Simulation summary

Compound, Symmetry, Theory, TDDFT absorption depth at 30.4 nm [nm], TDDFT absorption depth at 58.4 nm [nm], TDDFT reflectance at 30.4 nm [%], TDDFT reflectance at 58.4 nm [%]
MnAl4, I4/m, r2SCAN, 80.1, 69.5, 0.18, 4.77
Ca₃GeN, Pm-3m, r2SCAN, 15.6, 44.3, 1.74, 0.30
CuMn2S4, Fd-3m, r2SCAN, 54.3, 11.6, 0.27, 16.3
Zr₂CN, R-3m, r2SCAN, 6.8, 9.9, 8.04, 20.5
ordered Ga₀.₂₅Al₀.₇₅P, P-43m, r2SCAN, 173.1, 54.2, 0.14, 5.4
Ba3MoO6, P21/c, r2SCAN, 22.0, 6.5, 0.79, 10.4
Cr₃BO₆, Pnma, r2SCAN, 13.6, 6.4, 1.21, 12.1
Eu₂RhH₆, Fm-3m, r2SCAN, 21.0, 12.9, 0.89, 3.05
GaMo4S8, F-43m, r2SCAN, 26.1, 8.7, 0.23, 25.5
CoOsS₄, P2₁/c, r2SCAN, 41.7, 6.9, 0.71, 33.2
Si₂BAs, I-42d, r2SCAN, 109.8, 43.4, 0.24, 10.8
CaIrSn₂, Cmcm, r2SCAN, 15.5, 30.5, 0.94, 1.1